Simulation summary

CdCa3F4Cl4 (space group Pm, #6) / DFT-LDA (remark: doubtful) / hole eff. mass (directional harmonic avg.) 1.934 mₑ
ordered MoS0.5SeTe0.5 (space group R3m, #160) / r2SCAN+D3(BJ) / hole eff. mass (directional harmonic avg.) 0.942 mₑ
Cu2ScLuO4 (space group P-3m1, #164) / LDA+U (remark: doubtful) / hole eff. mass (directional harmonic avg.) 5.388 mₑ
ScSb3Se4Te2 (space group Pm, #6) / vdW-DF3-opt1 / hole eff. mass (directional harmonic avg.) 0.178 mₑ
Sr3S2Se (space group P-3m1, #164) / r2SCAN meta-GGA / hole eff. mass (directional harmonic avg.) 0.585 mₑ / Hill shear modulus 33.25 GPa / isotropic Young's modulus in the Voigt–Reuss–Hill (VRH) scheme 81.55 GPa / C11 91.46 GPa / C12 25.13 GPa
SrBaB2S5 (space group P1, #1) / DFT (PBEsol) / hole eff. mass (directional harmonic avg.) 0.994 mₑ / Hill shear modulus 8.49 GPa / isotropic Young's modulus in the Voigt–Reuss–Hill (VRH) scheme 22.34 GPa / highest Gamma-point phonon wavenumber of the calculated cell 919.4 cm-1 / energy relative to the composition-weighted average of Sr2B2S5 and Ba2B2S5 in their P1 forms 15.45 meV per atom / VRH Poisson's ratio 0.315
SrZn4S5 (space group C2/m) / HLE16 (remark: doubtful) / hole eff. mass (directional harmonic avg.) 0.740 mₑ
InTl3H4S4 (space group P1, #1) / rVV10 / hole eff. mass (directional harmonic avg.) 1.528 mₑ / highest Gamma-point phonon wavenumber of the calculated cell 4254 cm-1
Be4SiC3N8 (space group C2) / r2SCAN meta-GGA / hole eff. mass (directional harmonic avg.) 1.716 mₑ / highest Gamma-point phonon wavenumber of the calculated cell 2288 cm-1
In3ZnPTeSe3 (space group P1, #1) / r2SCAN meta-GGA / hole eff. mass (directional harmonic avg.) 0.260 mₑ / highest Gamma-point phonon wavenumber of the calculated cell 327.3 cm-1 / energy relative to the composition-weighted average of ZnIn3PTe4 and ZnIn3PSe4 in their P1 forms 5.301 meV per atom
SrMg2O3 (space group P-3m1, #164) / DFT (PBEsol) / hole eff. mass (directional harmonic avg.) 0.800 mₑ / Hill shear modulus 76.22 GPa / isotropic Young's modulus in the Voigt–Reuss–Hill (VRH) scheme 190.3 GPa / C11 212.3 GPa / C12 85.75 GPa
ordered Cs1.5Na1.5H2F (space group Amm2, #38) / DFT-LDA / hole eff. mass (directional harmonic avg.) 1.051 mₑ
ZrSnCl6 (space group R-3, #148) / AM05 / hole eff. mass (directional harmonic avg.) 0.999 mₑ / Hill shear modulus 8.95 GPa / isotropic Young's modulus in the Voigt–Reuss–Hill (VRH) scheme 20.51 GPa / C11 19.18 GPa / C12 -1.28 GPa
Ca3SeTe2 (space group Immm, #71) / DFT-LDA / hole eff. mass (directional harmonic avg.) 0.309 mₑ
PtNa2F6 (space group Fm-3m, #225) / vdW-DF2 / hole eff. mass (directional harmonic avg.) 3.384 mₑ / Hill shear modulus 15.30 GPa / isotropic Young's modulus in the Voigt–Reuss–Hill (VRH) scheme 40.73 GPa / C11 60.33 GPa / C12 29.98 GPa
MgAgCsTe2 (space group I-4m2, #119) / mBEEF (remark: doubtful) / hole eff. mass (directional harmonic avg.) 0.582 mₑ